Calculated properties

According to RPBE, Zn diffusion along the coincidence interface of Cu(111) with C-terminated 3C-SiC(-1-1-1) (commensurate 13:9 interface supercell, rotated 13.9°, SiC strained -1.4%/-1.4%) (remark: the same calculation in r2SCAN missed its lab check; an idealized interface) has an activation energy for diffusion along [-101] (including any defect formation energy) of 0.80 eV, an activation energy for diffusion along [1-21] (including any defect formation energy) of 0.80 eV, an activation energy in the easiest direction minus the bulk value of -0.84 eV and a minimum Qgb plus segregation energy, relative to lattice diffusion of -0.91 eV.
According to r2SCAN meta-GGA, an In atom (neighbours O at 2.08, 2.13, 2.16, 2.18, 2.29 and 2.33 Å; nearest metal In at 3.14 Å) in amorphous indium gallium zinc oxide with an atomic ratio of In:Ga:Zn = 2:1:3 (defect-free quenched configuration #5) (remark: not checked against measurements; a learned potential made the glass) has an In 1s BE shift (initial state only) vs. mean In BE of the defect-free film of -0.27 eV.
According to HSE06 ΔSCF, a Ga atom (bonded to 4 N at 1.91 to 1.96 Å; 3.7 Å from the defect's centre; 3.6 Å into the Al0.25Ga0.75N from the interface at the N face (000-1) of GaN) at interstitial H (charge -1; 0.3 Å into the Al0.25Ga0.75N from the interface at the N face (000-1) of GaN) in a stack of coherently strained Al0.25Ga0.75N on GaN(0001) (remark: atoms' shifts narrowly missed their lab check; one small model of the interface; the alloy is an ordered stand-in; includes this model's interface dipole) has a Ga 2p BE shift (reference: mean line position inside defect-free GaN) of -0.40 eV.
At the r2SCAN+rVV10 level, the etch step (*O)2SiF2 + HCl(g) → (*O)SiClF2 + *OH (HCl breaking the Si-O back bond; once the site has reacted with 1 HF) on a-SiO2 (1.4 free OH nm⁻²) (Si site, starting coordination 2 F (1.58, 1.58 Å) + 2 O (1.59, 1.61 Å), rupture of the 1.59 Å bond, lateral cell area 1.45 nm²) (remark: not checked against measurements; one patch of a glass that a learned potential made; one site of one small amorphous model; the surface is metastable, as it has a lower form) shows an E_ads of the reactant (negative if bound) of -0.39 eV, an E_rxn (product minus isolated reactants) of 0.21 eV and a relative energy of the product at the best site found (separated reactants as zero) of -0.32 eV.
According to a mean-field microkinetic model on rev-vdW-DF2 (worse than guessing on published processes), thermal ALD of Cu on Cu(111) from Cu(hfac)(vtms), then HI, then H2 (doses: 10 Pa for 2 s then 100 Pa for 10 s then 100 Pa for 10 s, with 5 s purges, hfac: hexafluoroacetylacetonate, vtms: vinyltrimethylsilane, SiC5H12) (remark: this model missed its lab check; a ligand's loss in the gas isn't simulated, so a lack of growth or a window may be false; the model has no sink for the precursor's carbon, so any that stays limits growth; by-products leave only because the model's crowding weakens their binding; self-limited growth, with solid C favoured) has a net areal density of Cu atoms added per cycle at 300 °C of 2.7 atoms/nm².
At the RPBE + harmonic transition-state theory on rescaled rev-vdW-DF2 geometries and vibrations level, inward diffusion of C at the Si-terminated C49-TiSi2(021) surface (axes a < c < b, 1.2 C atoms/nm², from its most stable site on the surface to that up to 2.37 Å deep) (remark: not checked against measurements; the real surface would probably be partly covered by its own adatoms) shows a lg(k/s⁻¹) at 200 °C of -3.4, a lg(k/s⁻¹) at 300 °C of -0.5 and a lg(k/s⁻¹) at 400 °C of 1.5.
According to RPBE//r2SCAN+rVV10, the etch step I(g) → I (on its neighbour Si and a further Si), with the surface's Si-Si parted (the first reaction of I• near the Si-Si back bond of (*Si)2(*SiH)SiI) on dimer-reconstructed Si(100)-(2×1) surface with each dimer atom capped by one H (surface unit cell of 1.18 nm²) (remark: r2SCAN+rVV10 missed its lab check on barriers; a barrierless path may exist; a lower path may exist; another bond may react more easily; semilocal DFT tends to lower or remove radicals' barriers; the gas has taken charge in one state, which semilocal DFT tends to put too low; the saddle may be that of another motion) has a ΔE‡ relative to the adsorbed state of 0.41 eV.
According to r2SCAN+rVV10//rev-vdW-DF2, the reaction Pt(acac)2(g) + 3/4 (CH3)3CNH2(g) → Pt(s) + 7/4 Hacac(g) + 3/4 CH3C(CH2)NH2(g) + 3/4 C2H4(g) + 1/2 CO(g) (Hacac: acetylacetone (enol), acac: acetylacetonate) (remark: this method missed its lab check, putting depositions too far uphill) has an electronic energy of reaction of 0.83 eV, a free energy of reaction, ΔGr, at 200 °C and a partial pressure of 1 bar for each gas of -1.07 eV, a free energy of reaction, ΔGr, at 300 °C and a partial pressure of 1 bar for each gas of -1.42 eV and a free energy of reaction, ΔGr, at 400 °C and a partial pressure of 1 bar for each gas of -1.76 eV.
At the HSE06 hybrid DFT level, S on O's site in monoclinic ZrO2 [P21/c] (charge +3, spin 1/2, on the O site with 3 Zr at a mean 2.09 Å, about C1 symmetry, nucleus: Zr with 6 O at 2.03 to 2.30 Å and 1 S at 2.98 Å, 2.98 Å from the atom with the most spin) (remark: this charge is never the stable one; the isotropic part is numerically unsure by about 3 MHz; the isotropic part lacks core polarization) shows a smallest-magnitude principal value of the ⁹¹Zr hyperfine tensor of 2.47 MHz, a ⁹¹Zr hyperfine interaction tensor eigenvalue of second-largest magnitude of 2.92 MHz and a largest-magnitude principal value of the ⁹¹Zr hyperfine tensor of -7.63 MHz.
At the transition-state theory with Eckart tunneling on PW6B95-D3(BJ)//ωB97X-D3(BJ) level, the gas-phase ligand exchange Sc(Me-amd)Cp2 + SiH2Cl2 → ScCp2Cl + SiH2ClN(C(CH3)(NCH3))(CH3) (Me-amd: N,N'-dimethylacetamidinate) (remark: not checked against measurements) shows a log₁₀ of the rate coefficient in cm³ molecule⁻¹ s⁻¹ at 100 °C in the high-pressure limit of -19.0, a log₁₀ of the rate coefficient in cm³ molecule⁻¹ s⁻¹ at 200 °C in the high-pressure limit of -18.7, a log₁₀ of the rate coefficient in cm³ molecule⁻¹ s⁻¹ at 300 °C in the high-pressure limit of -18.4 and a log₁₀ of the rate coefficient in cm³ molecule⁻¹ s⁻¹ at 400 °C in the high-pressure limit of -18.2.
According to PBEsol on r2SCAN+rVV10 geometries, the short-circuited Ir(110)/Pca2_1-Hf0.5Zr0.5O2(001)/Ir(110) heterostructure (monodomain ordered-alloy ferroelectric 8 cation layers thick, fcc Ir constrained to its in-plane lattice, abrupt interfaces, polarization with respect to Fm-3m fluorite) (remark: the same calculation in r2SCAN+rVV10 missed its lab check; includes any change in the interface's bonding) has a change in the interfacial barrier EC − EF on ferroelectric switching (P away from minus toward the electrode) of -0.36 eV.
According to DD-PBE0 on HSE06 geometries, Si(La)-N(O) in hexagonal lanthanum sesquioxide (charge +1, spin 1/2, on the O site with 6 La at a mean 2.73 Å, about Cs symmetry, nucleus: Si with 4 O at 1.65 to 1.68 Å, part of the defect, 3.62 Å from the atom with the most spin) (remark: this charge is never the stable one; the isotropic part lacks core polarization) has a ²⁹Si a_iso of 0.85 MHz and an axial component b of the ²⁹Si hyperfine tensor (A∥ = a + 2b) of -0.37 MHz.
At the r2SCAN on r2SCAN+rVV10 geometries level, a Si atom (in Cl3Si; bonded to 3 Cl, and to O of the surface) of reacted SiCl4 (split into Cl3Si (on O) and Cl (on Hf)) on amorphous HfO2 bearing 6.7 fluorine atoms per square nanometer (θ = 0.84 nm⁻²) (remark: one small patch, and a learned potential made the glass; the surface is metastable, as it has a lower form; other products may be lower) shows a ground-state QTAIM charge of Si of 2.99 e, a Q_Bader of Si (final state, incl. core-hole charge) of 2.64 e and an increase in the adsorbate's Bader electron population with the core hole (an overestimate of the charge transfer) of 0.28.
According to r2SCAN+rVV10, a free-standing (111) film of 6 cation layers cut from monoclinic (P21/c) HfO2 (bare, doped with 2 Al for Hf and 1 O vacancy per 49 Å² cell, dopants in the outermost cation layer) (remark: not checked against measurements) has a mean change on doping in the bond vectors of cation layer 1, counted from the face near the dopants of 0.67 angstrom, a mean change on doping in the bond vectors of cation layer 2, counted from the face near the dopants of 0.13 angstrom, a mean change on doping in the bond vectors of cation layer 3, counted from the face near the dopants of 0.03 angstrom, a mean change on doping in the bond vectors of cation layer 4, counted from the face near the dopants of 0.01 angstrom, a mean change on doping in the bond vectors of cation layer 5, counted from the face near the dopants of 0.01 angstrom and a mean change on doping in the bond vectors of cation layer 6, counted from the face near the dopants of 0.01 angstrom.
According to r2SCAN meta-GGA, O diffusion along the coherent interface of W(001) with TiN(001) (commensurate 1:1 interface supercell, rotated 0°, TiN strained 5.9%/5.9%) (remark: this method missed its lab check; an idealized interface) has an activation energy for diffusion along [010] (including any defect formation energy) of 0.41 eV, an activation energy for diffusion along [-100] (including any defect formation energy) of 0.41 eV, an activation energy in the easiest direction minus the bulk value of 0.24 eV and a minimum Qgb plus segregation energy, relative to lattice diffusion of -1.38 eV.
According to RPBE, an O vacancy near the interface of SiO2 on the (0001) and (000-1) faces of 4H-SiC (3.5 Å into the amorphous SiO2 from interface 1, the Si face, (0001), of 4H-SiC against SiO2, total charge 0, reaction: Si-Si + NH3 → Si-NH2 + H-Si) (remark: one path at one site in one model; the bonds that change differ from those named; more than one step, with one saddle converged; not checked against measurements) has a forward energy barrier of 3.81 eV and a reverse activation energy of 3.72 eV.
At the DFT (PBEsol) level, diffusive transport of hydrogen along the Al(111)/TiN(111) coincidence interface (TiN terminated by Ti) (commensurate 13:12 interface supercell, rotated 16.1°, TiN strained -1.7%/-1.7%) (remark: the same calculation in r2SCAN missed its lab check; an idealized interface) shows an activation energy for migration of interstitial H along [-101] of 0.39 eV and an activation energy for migration of interstitial H along [1-21] of 0.39 eV.
At the r2SCAN with a full core hole level, an O atom (neighbours Ga at 1.81 Å (which has 4 O), Ga at 1.87 Å (4 O), In at 2.20 Å (6 O)) in a-InGaO (In:Ga = 1:2) (defect-free, melt-quenched sample 6, broadened by 1 eV, energy scale aligned to the experimental peak of ZnO) (remark: not checked against measurements; a learned potential made the glass) shows an O K-edge absorption intensity at the top of peak 1 of 3 (as a cross section) of 1.09 Mb, an O K-edge absorption cross section at the 2nd of 3 peaks of 1.08 Mb and a photoabsorption cross-section σ at the 3rd of 3 O K-edge peaks of 0.59 Mb.
According to HISS, the As(Ga) defect in 3C-gallium monophosphide (total spin moment of 1 μB in the +1 charge state and 0 μB in the 0 charge state) (remark: this method missed its lab check) has a (+/0) donor level above the valence band of 1.44 eV and a donor ionization energy (+/0) of 1.10 eV.
According to LAK on r2SCAN geometries, a Zn atom (bonded to 5 O; 3.64 Å from the defect) at an O vacancy (charge 0; the missing O was bonded to 1 Ga and 3 Zn; nearest metals Zn at 1.7 Å, Zn at 1.7 Å, Zn at 1.9 Å, Ga at 2.1 Å and Ga at 3.3 Å) in amorphous indium gallium zinc oxide with an atomic ratio of In:Ga:Zn = 1:3:6 (remark: such values missed their lab check; a learned potential made the glass) has a C_Q(⁶⁷Zn) of -31.3 MHz.
At the r2SCAN meta-GGA level, H(i)-P(Te) in sphalerite-type cadmium(II) telluride (ground-state structure at each charge state q) (remark: not checked against measurements) shows a defect relaxation volume for q = 0 of -4.6 Å³, a dE_f/dε for biaxial strain in the (001) plane, tension positive, q = 0 of 8 meV/%, a minimum ∂E_form/∂ε over orientations, uniaxial tension along [110] with lateral relaxation, charge state 0 of 0 meV/% and a strain sensitivity of the defect formation energy under [110] uniaxial tensile stress, signed maximum over orientations (q = 0) of 7 meV/%.
At the r2SCAN+rVV10 on rescaled r2SCAN geometries level, one N atom captured by the C monovacancy in tungsten monocarbide (WC) [P-6m2, hexagonal] (remark: not checked against measurements) shows a log₁₀ cv for 50% N trapping at 100 °C (cv in vacancies per host atom) of -105.5, a log₁₀ cv for 50% N trapping at 400 °C (cv in vacancies per host atom) of -58.7 and a log₁₀ cv for 50% N trapping at 800 °C (cv in vacancies per host atom) of -37.0.
At the optB86b-vdW on r2SCAN geometries level, the Os(i) defect in moly disilicide (MoSi2) [I4/mmm, tetragonal] (remark: not checked against measurements; may not be converged with the cell's size) shows an E_sol(Os) vs. bulk Os of 6.03 eV.
At the optB88-vdW on rev-vdW-DF2 geometries level, an ordered monolayer of the phosphonic acid C4H11O3P (R-PO(OH)2 → RPO3H* + ½ H2, R = butyl) on pristine (100) face of ZrN (3.82 molecules/nm², 2 per cell) (remark: not checked against measurements; noisy by about 0.05 eV) shows a work function Φ of the uncoated substrate of 2.70 eV.
At the r2SCAN meta-GGA level, an O atom (bonded to 2 In and 2 Ga; 2.22 Å from the defect) at an O vacancy holding two H (charge +2; as one H on metal and a hydroxyl; the missing O was bonded to 1 In and 2 Ga; nearest metals Ga at 1.8 Å, Ga at 2.0 Å, In at 2.6 Å, In at 3.3 Å and In at 3.3 Å) in a-InGaO (In:Ga = 2:1) (remark: not checked against measurements; a learned potential made the glass; includes a lasting rearrangement of the glass; without the cell's charged background, about 0.2 eV higher per unit of positive charge; with the core hole its sign may differ) shows an O 1s BE shift (initial state only) vs. mean O BE of the defect-free film of 0.65 eV and a ΔEB(O 1s, initial state) with respect to the same site in the defect-free cell of 0.22 eV.
At the RPBE//rev-vdW-DF2 level, the reaction Ni(C2H5)Cl* → Ni(C2H4)Cl* + H* on Al-terminated NiAl(100) (remark: the barrier may be too low, as DFT didn't follow the whole path) shows a forward barrier Ea,fwd, referenced to the adsorbed reactant of 0.41 eV.
According to r2SCAN meta-GGA, polar orthorhombic HfO2 (space group 29) with cation-site Na at 6.25% and compensating O vacancies on 4.69% of the O sublattice (0 GPa, Hf30Na2O61 quasirandom supercell, single configuration, single domain, 1-axis on the long axis, 3-axis on the polarization vector as defined from cubic fluorite) (remark: not checked against measurements) has a d31 of 5.9 pm/V, a d32 of -5.0 pm/V, a d15 of 6.2 pm/V and a d24 of 13.3 pm/V.
According to HISS, the Hf(Al) defect in w-aluminium nitride (total spin moment of 0 μB in the +1 charge state and 1 μB in the 0 charge state) (remark: the carrier changes its orbital on the way; from an extrapolated curve; such barriers missed their lab check, and real ones can be far lower) has a classical thermal barrier for electron capture from the 1D configuration-coordinate model, starting charge state +1 of 0.02 eV.
According to LAK on r2SCAN geometries, a Ga atom (bonded to 4 O; to 5 O without the defect; 2.47 Å from the defect) at an O vacancy (charge +2; the missing O was bonded to 4 Ga; nearest metals Ga at 2.1 Å, Ga at 2.2 Å, Ga at 2.3 Å, Ga at 2.5 Å and Ga at 3.4 Å) in Ga2O3 in the amorphous phase (remark: such values missed their lab check; a learned potential made the glass) has a ⁷¹Ga C_Q of -22.3 MHz.
According to rev-vdW-DF2, the WSi2(112) surface reaction WBr5* → WBr4* + Br* (tetragonal structure, Si-terminated slab, 5.6 at./nm² of preadsorbed Br) (1.24 nm² surface supercell) (remark: this method missed its lab check on clean surfaces' barriers; the layer has a lower arrangement that the search missed; the surface itself rearranges; the layer rearranges into a lower form than its reference; it binds differently on the clean surface) has a difference in gas-referenced transition-state energy between the covered and clean surfaces (covered − clean) of 4.10 eV.
At the r2SCAN+rVV10 level, the reaction P-O + HBr → P-Br + H-O of one molecule with one P-O bond in P-doped amorphous SiO2 (PSG) with eight Si atoms for every P atom (simulation cell Si32P4O74) (post-reaction structure for one representative 1.55 Å bond, target P linked to 4 O, leaving-group O linked to 1 P and 1 Si at 152° to that bond) (remark: the glass is a bond-switching model) shows a P–O distance (attacked atom to leaving atom) of 3.27 angstrom, a separation between the P under attack and the incoming molecule's Br of 2.12 angstrom, an internuclear distance r from the transferred H to the Br of the attacking molecule of 2.94 angstrom and a separation between the departing oxygen and the hydrogen being transferred of 0.99 angstrom.
According to DFT (PBEsol), a single Nb adatom at a close-packed step of V(110) has an energy change for attachment to the step from the lower terrace, relative to the terrace site of -1.178 eV.